Relaxed structures from a DFT study of these cases:
- Pt on Si's site with added H near the interface of SiO2 on Si(001)
- Pt on Si's site near the interface of SiO2 on Si(001)

They can include metastable forms and reference structures, such as a clean host or a free molecule. Learned potentials proposed many of the starting structures, and made any amorphous part.

A periodic cell (H6O86PtSi165), relaxed in HSE06:
258
Lattice="12.1738 0 0 0 12.1738 0 -0.3008 0.1299 29.8115" pbc="T T T"
O 0.958 8.345 0.04
O 5.974 6.099 0.136
Si 9.361 11.279 0.137
O 3.811 1.396 0.255
Si 2.454 8.969 0.422
O 10.421 10.129 0.519
Si 2.259 0.94 0.57
Si 5.292 1.934 0.72
Si 4.484 5.574 0.651
Si 7.46 6.639 0.7
Si 11.717 7.701 0.662
Si 7.12 10.588 0.659
Si 11.899 3.931 0.77
Si 9.554 3.312 0.932
O 9.86 0.343 1.031
Si 2.317 10.999 1.705
Si 3.513 7.359 1.839
Si 6.111 0.096 1.952
Si 1.109 2.454 1.975
Si 12.092 5.893 2.013
Si 7.203 8.612 1.959
Si 10.903 9.456 1.953
Si 4.819 3.757 2.081
Si 8.408 4.992 2.069
Si 9.652 1.419 2.246
Si 0.513 10.437 3.188
Si 4.166 11.58 3.163
Si 2.916 3.166 3.328
Si 1.761 6.664 3.277
Si 5.319 8.03 3.256
Si 6.634 4.304 3.431
Si 10.241 5.58 3.416
Si 9.035 9.117 3.36
Si 7.796 0.709 3.46
Si 11.575 1.804 3.47
Si 3.538 1.246 4.571
Si 1.12 8.569 4.561
Si 4.74 9.825 4.64
Si 10.866 3.7 4.713
Si 2.358 4.939 4.736
Si 5.984 6.2 4.656
Si 8.433 10.985 4.696
Si 12.117 12.131 4.74
Si 7.193 2.502 4.81
Si 9.643 7.367 4.787
Si 1.773 0.638 6.024
Si 5.317 1.855 6.034
Si 11.517 7.997 6.035
Si 2.922 9.178 5.986
Si 6.574 10.391 6.021
Si 9.051 3.096 6.098
Si 0.513 4.329 6.057
Si 4.194 5.553 6.05
Si 7.788 6.756 6.077
Si 10.254 11.589 6.067
Si 5.967 0.041 7.389
Si 9.665 1.263 7.423
Si 1.136 2.48 7.376
Si 4.765 3.7 7.39
Si 8.413 4.924 7.434
Si 12.092 6.157 7.4
Si 3.555 7.374 7.388
Si 7.174 8.581 7.414
Si 10.868 9.784 7.426
Si 2.349 10.995 7.381
Si 7.805 0.661 8.734
Si 2.948 3.099 8.744
Si 11.496 1.905 8.766
Si 6.578 4.293 8.776
Si 10.262 5.544 8.757
Si 1.742 6.748 8.754
Si 5.367 7.951 8.787
Si 9.012 9.177 8.754
Si 0.522 10.436 8.752
Si 4.154 11.589 8.759
Si -0.08 0.09 10.122
Si 3.56 1.27 10.094
Si 7.228 2.479 10.117
Si 10.914 3.746 10.145
Si 2.363 4.918 10.114
Si 9.584 7.335 10.101
Si 1.101 8.585 10.07
Si 4.755 9.774 10.129
Si 8.409 11.017 10.093
Si 5.955 6.107 10.163
Si 5.396 1.852 11.449
Si 11.412 8.008 11.385
Si 10.23 11.674 11.433
Si 1.742 0.712 11.483
Si 9.064 3.126 11.461
Si 0.591 4.368 11.533
Si 7.801 6.686 11.509
Si 2.906 9.134 11.456
Si 6.587 10.399 11.459
Si 4.129 5.474 11.563
Si 10.782 9.816 12.727
Si 2.313 10.988 12.742
Si 9.677 1.325 12.817
Si -0.005 6.316 12.78
Si 7.133 8.538 12.777
Si 5.999 12.225 12.826
Si 1.214 2.533 12.917
Si 4.813 3.616 12.879
Si 8.476 4.881 12.909
Si 3.429 7.328 12.89
Si 0.469 10.343 14.037
Si 8.953 9.205 14.082
Si 4.15 11.501 14.101
Si 7.838 0.745 14.161
Si 11.506 1.926 14.191
Si 10.414 5.554 14.162
Si 5.325 7.921 14.179
Si 3.094 2.934 14.348
Si 6.612 4.214 14.279
Pt 1.767 6.454 14.293
Si 1.069 8.439 15.299
Si 9.689 7.408 15.377
Si 8.378 11.054 15.426
Si -0.097 12.171 15.396
Si 5.984 6.124 15.5
Si 4.793 9.752 15.523
Si 3.609 0.992 15.634
Si 10.974 3.745 15.607
Si 2.702 4.787 15.724
Si 7.173 2.383 15.753
Si 7.95 6.594 16.635
Si 2.827 9.208 16.688
Si 10.315 11.388 16.692
Si 11.299 8.399 16.755
Si 6.45 10.912 16.762
Si 1.779 12.157 16.797
Si 8.932 3.57 16.862
Si 0.769 4.235 16.921
Si 5.552 1.018 16.997
O 8.332 5.076 17.103
Si 4.471 5.418 17.136
O 10.859 9.911 17.14
O 2.19 10.623 17.194
O 0.517 5.646 17.683
H 5.138 4.314 17.886
O 7.84 7.615 17.901
H 10.073 12.204 17.911
O 3.071 8.254 18.008
O 0.986 3.148 18.122
O 6.901 10.149 18.153
O 1.354 0.584 18.25
O 11.443 7.775 18.251
O 9.267 3.12 18.401
Si 4.18 7.232 18.63
Si 11.773 6.311 18.817
Si 7.025 8.671 18.802
O 5.524 8.095 18.937
Si 1.589 1.97 19.033
O 10.411 5.473 18.987
Si 4.606 1.304 19.203
O 3.194 2.145 19.227
Si 9.704 4.152 19.581
O 4.317 11.987 19.812
O 3.739 6.724 20.134
O 5.62 2.091 20.191
O 0.424 6.386 20.18
O 7.822 8.816 20.196
O 0.782 1.899 20.436
O 8.435 4.637 20.43
O 10.788 3.393 20.47
H 2.125 10.995 20.628
O 6.104 5.743 20.792
O 10.579 0.859 21.14
O 7.993 1.446 21.091
H 2.432 7.966 21.108
O 8.719 11.131 21.138
Si 3.461 11.38 21.076
Si 11.542 2.168 21.169
Si 4.728 6.357 21.385
Si 6.548 2.018 21.51
Si 7.294 4.921 21.511
Si 8.114 9.686 21.528
Si 9.106 0.425 21.662
Si 0.549 6.983 21.665
O 4.204 10.094 21.712
O 1.735 8.069 21.761
O 6.73 3.516 22.082
O 11.339 7.695 22.066
O 3.361 0.354 22.215
O 5.064 7.693 22.215
O 4.035 5.226 22.299
O 6.718 9.812 22.316
O 9.18 9.01 22.512
O 0.786 5.71 22.633
Si 5.237 9.25 22.605
O 5.861 1.092 22.658
O 11.783 2.638 22.698
O 7.792 5.81 22.769
Si 4.336 1.144 23.223
O 3.892 2.689 23.186
O 9.983 4.564 23.204
Si 10.385 8.242 23.228
O 9.035 0.52 23.278
Si 3.888 4.241 23.572
Si 11.019 3.5 23.834
Si 8.968 5.636 23.864
O 9.747 7.027 24.094
Si 1.084 5.321 24.161
O 11.254 9.162 24.242
O 4.995 9.42 24.204
O 2.473 4.538 24.27
O 11.298 0.234 24.488
Si 9.851 0.933 24.6
O 4.236 0.464 24.697
O 10.115 2.518 24.738
O -0.065 4.312 24.706
O 5.051 4.526 24.667
O 1.133 6.67 25.031
O 1.692 12 24.984
O 4.8 7.058 25.166
O 8.411 5.112 25.279
Si 5.43 8.511 25.476
O 7.053 8.51 25.642
Si 0.219 12.156 25.632
Si 3.081 0.111 25.776
O 9.062 0.463 25.907
Si 4.948 5.613 25.861
Si 11.17 9.377 25.852
O 9.584 9.421 26.136
O -0.248 10.747 26.316
Si 1.12 7.376 26.478
O 2.256 8.527 26.513
O 0.316 1.309 26.596
O 11.866 8.133 26.638
O 6.287 5.735 26.741
Si 8.067 9.279 26.651
O 3.301 11.013 26.74
O 2.906 1.397 26.751
Si 7.76 5.082 26.75
O 3.689 5.219 26.772
O 7.464 10.771 26.838
O 4.804 8.988 26.894
O 7.472 3.567 27.21
Si 8.285 12.115 27.201
Si 3.309 9.489 27.267
Si 1.557 1.93 27.479
O 1.751 3.551 27.638
O 1.399 6.206 27.581
O 7.284 1.057 27.777
Si 2.486 5.005 27.817
O 8.723 5.901 27.769
O 8.155 8.489 28.056
Si 7.287 2.533 28.428
O 9.323 11.748 28.384
Si 8.73 7.167 28.811
O 1.275 1.226 28.911
O 2.997 9.399 28.855
H -0.179 4.298 29.172
H 6.029 10.501 29.231
O 5.891 2.61 29.261
O 3.167 5.18 29.278
O 8.547 2.832 29.385
O 10.253 7.441 29.353

A periodic cell (H6O86PtSi165, net moment 2 μB), relaxed in HSE06:
258
Lattice="12.1738 0 0 0 12.1738 0 -0.3008 0.1299 29.8115" pbc="T T T"
O 0.973 8.331 0.035
O 5.986 6.082 0.133
Si 9.374 11.262 0.131
O 3.826 1.378 0.251
Si 2.467 8.955 0.42
O 10.436 10.115 0.513
Si 2.275 0.924 0.566
Si 4.496 5.56 0.65
Si 5.305 1.917 0.72
Si 7.472 6.625 0.697
Si 11.731 7.685 0.655
Si 7.133 10.571 0.654
Si 11.915 3.914 0.766
Si 9.57 3.297 0.927
O 9.873 0.329 1.021
Si 2.332 10.983 1.703
Si 3.527 7.344 1.837
Si 6.125 0.078 1.948
Si 10.918 9.439 1.946
Si 1.126 2.437 1.97
Si 12.108 5.877 2.006
Si 7.215 8.596 1.956
Si 4.832 3.741 2.079
Si 8.423 4.977 2.063
Si 9.667 1.403 2.238
Si 0.527 10.417 3.184
Si 4.183 11.561 3.161
Si 2.931 3.147 3.327
Si 1.775 6.645 3.274
Si 5.333 8.013 3.255
Si 6.649 4.287 3.425
Si 10.257 5.562 3.408
Si 9.049 9.098 3.351
Si 7.813 0.691 3.453
Si 11.592 1.781 3.461
Si 3.554 1.224 4.568
Si 1.135 8.551 4.557
Si 4.758 9.807 4.641
Si 10.886 3.679 4.699
Si 2.373 4.921 4.733
Si 5.999 6.182 4.652
Si 8.448 10.966 4.686
Si -0.043 12.11 4.735
Si 7.211 2.484 4.801
Si 9.66 7.349 4.778
Si 1.787 0.613 6.019
Si 5.337 1.835 6.027
Si 4.21 5.531 6.047
Si 11.531 7.977 6.03
Si 2.938 9.159 5.983
Si 6.597 10.374 6.02
Si 9.076 3.073 6.082
Si 0.527 4.308 6.052
Si 7.806 6.739 6.069
Si 10.267 11.563 6.059
Si 9.676 1.235 7.41
Si 1.146 2.454 7.367
Si 4.782 3.675 7.384
Si 8.441 4.902 7.411
Si -0.068 6.138 7.393
Si 3.573 7.355 7.383
Si 7.203 8.565 7.412
Si 10.882 9.762 7.423
Si 2.363 10.973 7.381
Si 5.988 12.198 7.388
Si 7.825 0.643 8.739
Si 2.96 3.069 8.733
Si 6.614 4.264 8.748
Si 1.758 6.726 8.744
Si 11.503 1.868 8.751
Si 10.276 5.527 8.751
Si 5.392 7.938 8.772
Si 9.039 9.155 8.767
Si 0.533 10.411 8.751
Si 4.171 11.574 8.752
Si -0.073 0.062 10.121
Si 3.562 1.244 10.096
Si 7.242 2.465 10.118
Si 10.912 3.709 10.115
Si 2.38 4.89 10.094
Si 6.008 6.084 10.114
Si 9.621 7.312 10.12
Si 1.12 8.559 10.069
Si 4.778 9.761 10.118
Si 8.43 10.999 10.101
Si 5.398 1.842 11.442
Si 11.464 7.962 11.418
Si 2.93 9.12 11.439
Si 10.252 11.641 11.45
Si 1.745 0.664 11.491
Si 9.077 3.116 11.467
Si 0.592 4.303 11.484
Si 4.192 5.455 11.482
Si 7.817 6.677 11.509
Si 6.6 10.391 11.46
Si 9.684 1.308 12.82
Si 4.827 3.63 12.849
Si 0.026 6.192 12.769
Si 3.486 7.267 12.793
Si 7.143 8.533 12.781
Si 10.804 9.775 12.751
Si 2.31 10.943 12.768
Si 5.991 12.219 12.821
Si 1.202 2.499 12.901
Si 8.491 4.881 12.921
Si 7.826 0.751 14.149
Si 8.959 9.193 14.1
Si 0.468 10.309 14.087
Si 4.13 11.539 14.111
Si 11.502 1.913 14.208
Si 10.43 5.562 14.194
Si 5.308 7.938 14.158
Si 3.069 3.02 14.301
Si 6.607 4.223 14.274
Pt 1.759 6.691 14.266
Si 9.72 7.428 15.429
Si 8.356 11.062 15.412
Si -0.117 12.149 15.413
Si 5.976 6.15 15.482
Si 0.983 8.513 15.55
Si 4.746 9.765 15.523
Si 3.587 1.077 15.616
Si 10.949 3.735 15.624
Si 2.566 4.908 15.627
Si 7.157 2.386 15.745
Si 7.943 6.599 16.629
Si 6.423 10.913 16.744
Si 10.252 11.449 16.717
Si 1.767 0.077 16.795
Si 2.805 9.318 16.792
Si 8.904 3.568 16.867
Si 0.708 4.332 16.93
Si 11.215 8.501 16.915
Si 5.53 1.03 16.986
O 8.301 5.074 17.098
Si 4.363 5.534 17.054
O 10.686 9.985 17.307
O 2.296 10.786 17.298
O 0.394 5.763 17.633
H 4.896 4.339 17.775
H 9.99 0.196 17.854
O 7.829 7.624 17.892
O 3.071 8.381 18.12
O 6.876 10.154 18.138
O 1.272 0.747 18.192
O 1.06 3.332 18.174
O 9.235 3.12 18.407
O 11.326 7.842 18.401
Si 4.157 7.288 18.649
Si 7.024 8.682 18.797
Si 11.696 6.347 18.851
Si 1.589 2.078 19.034
O 10.354 5.479 19.006
O 5.533 8.088 18.965
Si 4.604 1.316 19.201
O 3.2 2.167 19.233
Si 9.665 4.148 19.591
O 4.313 12.002 19.815
O 3.725 6.72 20.133
O 5.631 2.095 20.183
O 0.399 6.339 20.186
O 7.837 8.836 20.18
O 0.782 1.968 20.434
O 8.396 4.618 20.442
O 10.759 3.402 20.476
H 2.124 10.996 20.619
O 6.08 5.733 20.803
O 10.589 0.869 21.14
O 8.001 1.463 21.1
H 2.409 7.951 21.084
O 8.718 11.146 21.134
Si 3.457 11.385 21.073
Si 11.537 2.192 21.172
Si 4.708 6.357 21.39
Si 6.545 2.015 21.512
Si 7.265 4.913 21.529
Si 8.12 9.697 21.519
Si 9.114 0.436 21.662
Si 0.537 6.958 21.663
O 1.712 8.057 21.736
O 4.207 10.103 21.709
O 6.704 3.509 22.104
O 11.326 7.663 22.069
O 3.347 0.354 22.217
O 5.05 7.696 22.211
O 4.01 5.232 22.309
O 6.721 9.805 22.305
O 9.19 9.022 22.5
O 5.855 1.074 22.644
O 0.794 5.696 22.64
Si 5.238 9.252 22.599
O 11.776 2.654 22.703
O 7.772 5.807 22.778
Si 4.333 1.137 23.22
O 3.899 2.685 23.182
O 9.976 4.573 23.209
Si 10.38 8.238 23.225
O 9.044 0.523 23.277
Si 3.882 4.235 23.576
Si 11.01 3.509 23.842
Si 8.955 5.64 23.867
O 9.723 7.037 24.095
Si 1.085 5.312 24.17
O 11.26 9.152 24.235
O 5.004 9.419 24.2
O 2.465 4.512 24.281
O 11.307 0.241 24.484
Si 9.857 0.934 24.6
O 4.242 0.458 24.693
O 10.11 2.521 24.743
O -0.076 4.319 24.718
O 5.048 4.524 24.667
O 1.148 6.664 25.033
O 1.699 11.996 24.981
O 4.808 7.055 25.162
O 8.406 5.108 25.281
Si 5.439 8.508 25.47
O 7.061 8.502 25.637
Si 0.226 12.153 25.628
Si 11.178 9.371 25.845
Si 3.088 12.279 25.774
O 9.071 0.454 25.905
Si 4.95 5.612 25.86
O 9.591 9.415 26.129
O -0.243 10.742 26.306
Si 1.128 7.371 26.48
O 2.264 8.521 26.515
O 0.324 1.304 26.597
O 11.874 8.129 26.634
Si 8.076 9.269 26.647
O 2.915 1.393 26.748
O 6.287 5.728 26.745
O 3.307 11.007 26.74
Si 7.76 5.074 26.753
O 3.688 5.223 26.77
O 7.472 10.761 26.834
O 4.814 8.986 26.889
O 7.473 3.557 27.209
Si 8.295 12.103 27.198
Si 3.319 9.483 27.267
Si 1.567 1.924 27.478
O 1.758 3.544 27.637
O 1.401 6.201 27.585
O 7.295 1.045 27.776
Si 2.491 5 27.817
O 8.727 5.888 27.77
O 8.167 8.478 28.05
Si 7.299 2.522 28.427
O 9.334 11.732 28.378
Si 8.74 7.157 28.808
O 1.288 1.214 28.908
O 3.012 9.39 28.855
H -0.164 4.278 29.168
H 6.043 10.484 29.227
O 5.905 2.597 29.263
O 3.176 5.17 29.277
O 10.265 7.427 29.348
O 8.563 2.82 29.378

A periodic cell (H6O86PtSi165, charge -1, net moment 1 μB), relaxed in HSE06:
258
Lattice="12.1738 0 0 0 12.1738 0 -0.3008 0.1299 29.8115" pbc="T T T"
O 0.965 8.339 0.035
O 5.98 6.091 0.132
Si 9.366 11.271 0.137
O 3.819 1.39 0.245
Si 2.46 8.963 0.424
O 10.431 10.126 0.517
Si 2.268 0.933 0.569
Si 5.297 1.927 0.72
Si 4.491 5.569 0.654
Si 7.465 6.633 0.703
Si 11.723 7.695 0.661
Si 7.126 10.58 0.659
Si 11.908 3.925 0.769
Si 9.563 3.308 0.932
O 9.863 0.344 1.017
Si 2.324 10.993 1.704
Si 3.52 7.353 1.84
Si 6.117 0.089 1.95
Si 1.12 2.447 1.971
Si 12.101 5.887 2.011
Si 7.208 8.604 1.961
Si 10.911 9.45 1.952
Si 4.826 3.749 2.082
Si 8.416 4.987 2.069
Si 9.66 1.413 2.241
Si 0.52 10.428 3.188
Si 4.173 11.573 3.162
Si 2.924 3.158 3.329
Si 1.768 6.656 3.279
Si 5.325 8.023 3.259
Si 6.642 4.296 3.431
Si 10.25 5.573 3.414
Si 9.043 9.108 3.357
Si 7.805 0.702 3.455
Si 11.586 1.792 3.462
Si 3.546 1.237 4.57
Si 1.128 8.562 4.562
Si 4.746 9.819 4.641
Si 10.88 3.688 4.705
Si 2.366 4.931 4.737
Si 5.992 6.191 4.658
Si 8.44 10.978 4.691
Si 12.124 12.122 4.739
Si 7.204 2.494 4.806
Si 9.653 7.36 4.785
Si 1.781 0.628 6.022
Si 5.328 1.847 6.032
Si 11.524 7.989 6.037
Si 2.93 9.171 5.989
Si 6.583 10.387 6.019
Si 9.068 3.082 6.088
Si 0.521 4.32 6.057
Si 4.202 5.542 6.053
Si 7.798 6.749 6.075
Si 10.259 11.578 6.063
Si 5.978 0.037 7.391
Si 9.672 1.248 7.419
Si 1.141 2.468 7.374
Si 4.774 3.686 7.391
Si 8.434 4.91 7.418
Si -0.074 6.149 7.4
Si 3.564 7.366 7.389
Si 7.184 8.578 7.408
Si 10.876 9.778 7.427
Si 2.358 10.989 7.382
Si 7.815 0.654 8.742
Si 2.952 3.084 8.744
Si 11.499 1.889 8.762
Si 6.605 4.276 8.756
Si 10.269 5.536 8.755
Si 1.75 6.738 8.754
Si 5.382 7.946 8.78
Si 9.019 9.171 8.755
Si 0.53 10.431 8.754
Si 4.165 11.583 8.759
Si -0.072 0.083 10.129
Si 3.557 1.255 10.103
Si 7.235 2.474 10.124
Si 10.921 3.73 10.133
Si 2.373 4.903 10.11
Si 5.99 6.089 10.128
Si 9.594 7.332 10.101
Si 1.11 8.579 10.068
Si 4.76 9.768 10.127
Si 8.419 11.009 10.102
Si 11.424 7.992 11.382
Si 10.243 11.661 11.446
Si 1.745 0.691 11.508
Si 5.393 1.851 11.453
Si 9.074 3.129 11.466
Si 0.584 4.365 11.517
Si 4.176 5.473 11.509
Si 7.809 6.683 11.505
Si 2.924 9.107 11.45
Si 6.592 10.39 11.461
Si 10.798 9.798 12.738
Si 9.685 1.324 12.82
Si 0.043 6.31 12.767
Si 3.415 7.256 12.837
Si 7.128 8.528 12.786
Si 2.3 10.946 12.761
Si 5.989 12.218 12.823
Si 1.216 2.539 12.918
Si 4.812 3.631 12.867
Si 8.496 4.891 12.922
Si 7.83 0.75 14.149
Si 5.288 7.908 14.146
Si 8.956 9.196 14.083
Si 0.466 10.295 14.088
Si 4.135 11.504 14.105
Si 11.511 1.926 14.205
Si 10.447 5.588 14.159
Si 6.612 4.222 14.269
Pt 1.764 6.52 14.304
Si 3.085 3.001 14.354
Si 9.724 7.434 15.412
Si 1.003 8.426 15.45
Si 8.362 11.056 15.408
Si -0.109 12.152 15.399
Si 5.979 6.136 15.488
Si 4.752 9.734 15.517
Si 3.594 1.03 15.609
Si 10.988 3.766 15.605
Si 7.173 2.39 15.743
Si 2.677 4.862 15.738
Si 7.952 6.602 16.613
Si 2.787 9.249 16.738
Si 6.425 10.901 16.735
Si 10.271 11.431 16.702
Si 8.938 3.582 16.846
Si 1.774 12.199 16.792
Si 0.768 4.29 16.943
Si 11.266 8.484 16.86
Si 5.539 1.018 16.974
O 8.331 5.083 17.095
Si 4.466 5.451 17.137
O 10.737 9.969 17.271
O 2.257 10.708 17.261
O 0.439 5.709 17.669
H 10.002 0.155 17.857
H 5.135 4.365 17.916
O 7.818 7.611 17.892
O 3.075 8.314 18.072
O 6.888 10.151 18.136
O 1.312 0.671 18.217
O 0.989 3.254 18.198
O 9.265 3.128 18.391
O 11.367 7.823 18.352
Si 4.178 7.262 18.639
Si 11.725 6.339 18.84
Si 7.022 8.678 18.791
Si 1.583 2.023 19.038
O 10.373 5.491 19.032
O 5.527 8.105 18.986
Si 4.604 1.311 19.185
O 3.194 2.154 19.236
Si 9.686 4.146 19.582
O 4.32 11.997 19.815
O 3.73 6.727 20.14
O 5.623 2.092 20.181
O 0.413 6.363 20.189
O 7.839 8.83 20.179
O 0.786 1.91 20.45
O 8.411 4.601 20.442
O 10.77 3.388 20.477
H 2.13 10.987 20.619
O 6.093 5.738 20.803
O 7.994 1.457 21.101
H 2.423 7.945 21.091
O 8.713 11.141 21.141
Si 3.462 11.382 21.066
O 10.582 0.858 21.154
Si 11.541 2.174 21.171
Si 4.717 6.358 21.385
Si 6.539 2.015 21.505
Si 7.276 4.908 21.519
Si 8.119 9.688 21.515
Si 9.105 0.432 21.665
Si 0.549 6.966 21.666
O 4.211 10.102 21.713
O 1.74 8.047 21.76
O 6.704 3.509 22.099
O 11.344 7.682 22.078
O 3.346 0.348 22.216
O 5.057 7.69 22.224
O 4.024 5.228 22.307
O 6.725 9.798 22.312
O 9.19 9.018 22.5
O 5.852 1.08 22.647
O 0.786 5.697 22.642
Si 5.24 9.248 22.599
O 11.78 2.642 22.704
O 7.783 5.799 22.774
Si 4.329 1.137 23.215
O 3.89 2.684 23.189
O 9.987 4.571 23.212
Si 10.383 8.242 23.225
O 9.032 0.521 23.283
Si 3.886 4.237 23.572
Si 11.018 3.502 23.838
Si 8.963 5.638 23.864
O 9.731 7.035 24.094
Si 1.085 5.313 24.168
O 11.252 9.16 24.244
O 5.002 9.421 24.201
O 2.473 4.527 24.28
O 11.298 0.236 24.489
Si 9.85 0.935 24.6
O 4.236 0.458 24.692
O 10.112 2.519 24.742
O -0.066 4.308 24.718
O 5.049 4.522 24.669
O 1.137 6.663 25.035
O 1.691 11.996 24.983
O 4.804 7.056 25.165
O 8.411 5.112 25.282
Si 5.434 8.51 25.471
O 7.056 8.506 25.642
Si 0.219 12.155 25.631
Si 3.083 12.28 25.771
O 9.066 0.461 25.909
Si 4.949 5.612 25.86
Si 11.172 9.375 25.852
O 9.586 9.418 26.14
O -0.247 10.745 26.316
Si 1.123 7.372 26.48
O 2.259 8.522 26.512
O 0.319 1.308 26.596
O 11.87 8.132 26.638
O 2.909 1.394 26.746
O 6.287 5.732 26.742
Si 8.069 9.275 26.653
O 3.301 11.009 26.738
Si 7.761 5.08 26.752
O 3.689 5.223 26.773
O 7.465 10.767 26.835
O 4.808 8.988 26.889
O 7.473 3.563 27.209
Si 8.289 12.109 27.201
Si 3.313 9.485 27.267
Si 1.563 1.927 27.479
O 1.757 3.547 27.637
O 1.401 6.203 27.585
O 7.29 1.053 27.778
Si 2.49 5.003 27.82
O 8.724 5.898 27.77
O 8.156 8.484 28.056
Si 7.293 2.53 28.429
O 9.327 11.736 28.38
Si 8.733 7.164 28.815
O 1.283 1.218 28.907
O 3.003 9.393 28.853
H -0.175 4.291 29.169
H 6.04 10.494 29.228
O 5.897 2.607 29.26
O 3.173 5.175 29.279
O 10.259 7.439 29.349
O 8.556 2.831 29.38
